{"formula": "CoP2O6", "sg": "P-31m", "xc": "r2SCAN meta-GGA", "remark": "not the ground state", "total magnetic moment per atom [μB per atom]": 0.3}
{"formula": "ScMnCuPt", "sg": "F-43m", "xc": "GGA-PBEsol", "total magnetic moment per atom [μB per atom]": 1.0}
{"formula": "CoNiAl2", "sg": "P4/mmm", "case": "constrained to the CoNiZn2 lattice", "xc": "DFT-LDA", "total magnetic moment per atom [μB per atom]": 0.0}
{"formula": "Mn2Pb3Se2Te3", "sg": "R3m", "xc": "DFT-LDA", "remark": "not the ground state", "total magnetic moment per atom [μB per atom]": 1.0}
{"formula": "FePbF6", "sg": "Fm-3m", "xc": "r2SCAN meta-GGA", "total magnetic moment per atom [μB per atom]": 0.5}
{"formula": "RhAu", "sg": "I41/amd", "xc": "vdW-DF", "total magnetic moment per atom [μB per atom]": 0.5}
{"formula": "Fe3Co4Ge", "sg": "P4/mmm", "case": "at p = 4 GPa", "xc": "HLE17", "total magnetic moment per atom [μB per atom]": 1.9}
{"formula": "La6IrO12", "sg": "R-3", "case": "+0.8% uniaxial strain along [0001]", "xc": "HSE06 hybrid DFT", "total magnetic moment per atom [μB per atom]": 0.2}
{"formula": "Na2CrOCl5", "sg": "Cm", "xc": "PBEsol+SOC", "total magnetic moment per atom [μB per atom]": 0.1}
{"formula": "EuTi2Ir2", "sg": "I4/mmm", "xc": "HSE12s", "total magnetic moment per atom [μB per atom]": 1.5}
{"formula": "Zr2MnVPt4", "sg": "Cmmm", "xc": "r2SCAN meta-GGA", "total magnetic moment per atom [μB per atom]": 0.8}
{"formula": "Co3N", "sg": "P-6m2", "xc": "v2-sregTM", "total magnetic moment per atom [μB per atom]": 0.9}
{"formula": "TbSF", "sg": "P4/nmm", "xc": "PBEsol+U", "total magnetic moment per atom [μB per atom]": 2.0}
{"formula": "Rb2CrF5", "sg": "P4/mmm", "case": "biaxially strained by +4.5% in the (001) plane", "xc": "PBEsol+SOC", "total magnetic moment per atom [μB per atom]": 0.0}
{"formula": "TiMn2Ga", "sg": "Fm-3m", "case": "constrained to the WMn2Ga lattice", "xc": "GGA-PBEsol", "total magnetic moment per atom [μB per atom]": 0.7}
{"formula": "Co5Al4Si", "sg": "P4/mmm", "xc": "AM05", "total magnetic moment per atom [μB per atom]": 0.1}